Compound & Space group & Case & Functional & Remark & Result \\
\hline
LaSiAsPH & Pca21 & temperature: 300 & Boltzmann equation in PET-MAD, on a structure that the potential relaxed and DFT didn't & - & wave-like tunneling fraction of κ_L at 300 K from the Boltzmann transport equation with a machine learning potential 1.52 %; τ_4ph⁻¹/τ_tot⁻¹ for heat-carrying phonons at T = 300 K (machine-learned potential, Boltzmann equation) 8.7 %; κ-weighted median phonon MFP (MLIP, BTE, 300 K) 31.2 nm; lattice thermal conductivity κ_a at 300 K (Boltzmann transport, ML potential) 7.11 W/(m·K); bb component of the lattice thermal conductivity tensor at 300 K (BTE with MLIP force constants) 3.04 W/(m·K); lattice thermal conductivity along [001] at 300 K obtained by solving the BTE with MLIP force constants 10.01 W/(m·K) \\
Ba2Cu3O5 & Cmmm & - & HSE06 & - & MFP below which phonons contribute 50% of κ_lat at 300 K (HSE06, BTE) 18.5 nm; four-phonon scattering fraction for heat-carrying phonons at 300 K (BTE, HSE06) 7.0 % \\
Ga7AlSb4As4 & Pm & - & G0W0 from r2SCAN, with spin-orbit coupling where it matters, at 300 K & - & G0W0 hole density-of-states effective mass 0.38 m_0 \\
WBO3 & C2/c & - & r2SCAN+U & - & volume 9 Å3/atom \\
tin telluride Sn4Te3 & R-3m & - & rev-vdW-DF2 & - & volume 31 Å3/atom \\
SiO2 & I-43m & - & r²SCAN & - & maximum thickness-extensional electromechanical coupling k_t² 1.0 %; piezoelectric charge coefficient d_33 along the direction of its maximum 2.8 pC/N; highest longitudinal piezoelectric stress constant 0.11 C m⁻²; largest transverse piezoelectric stress coefficient e31,f of a film clamped in plane 0.10 C m⁻²; highest longitudinal piezoelectric g constant 100.8 mV m/N; maximum piezoelectric energy-harvesting FOM (e31,f)²/(ε_0ε_r) 0.4 GPa \\
Sn3AsTe2 & P-3m1 & spin-orbit: if heavy & Eliashberg theory (on r2SCAN's linear response, with PBEsol's spin-orbit correction) & - & coherence length ξ of the defect-free superconductor from r2SCAN, with any correction for spin-orbit interaction 128 nm; spread of the SC gap Δ(k) over the FS (r2SCAN, incl. any SOC correction) 33 %; λ_ep⟨(ħω)²⟩ in r²SCAN, including any correction for spin–orbit coupling 83 meV² \\
lanthanum manganese hafnium oxide La2MnHfO6 & P21/c & (100) surface plane & r2SCAN+U & - & specific surface energy 1.3 J m-2 \\
MnAg3 intermetallic & P4/nmm & - & r²SCAN & - & largest local moment 3.93 μB; saturation magnetization 0.00 T; modulus of the electron spin polarization P(E_F) 0.00 %; energetic preference for ferromagnetism over the lowest-lying alternative ordering -97 meV per magnetic atom \\
magnesium hafnium zirconium nitride MgHf2ZrN4 & I4/mmm & (100) surface plane & r²SCAN & - & specific surface energy 1.6 J m-2 \\
Gd5Sc3O12 & P21/c & - & r²SCAN & the magnetic order is undecided & largest local moment 6.85 μB; saturation magnetization 0.31 T; energetic preference for ferromagnetism over the lowest-lying alternative ordering -2 meV per magnetic atom \\
Fe2Ni3Cu & Cmmm & - & r²SCAN & - & magnetic moment 1.3 Bohr magnetons per atom \\
SnGe2Si & I-42d & - & Boltzmann equation in r2SCAN & - & relative coherence contribution to the lattice thermal conductivity at 300 K (BTE, r2SCAN) 0.58 %; κ_ph anisotropy ratio (max/min, 300 K, r2SCAN-BTE) 1.17; worst-direction phonon thermal conductivity k_ph at 300 K (Boltzmann transport, r2SCAN) 25.97 W/(m·K); average phonon linewidth-to-frequency ratio at 300 K from the Boltzmann transport equation with r2SCAN 0.26 %; average κ_L at 300 K (BTE, r2SCAN) 28.91 W/(m·K) \\
DyYbMg6 & P4/mmm & - & r²SCAN & - & volume 25 Å3/atom \\
mercury niobium sulfide HgNbS2 & Pmc21 & - & r2SCAN+rVV10 & - & magnetic moment 0.0 Bohr magnetons per atom \\
Bi2Ge4Se7 & R-3m & - & r2SCAN+D4 & - & ΔE_f -0.3 eV atom⁻¹ \\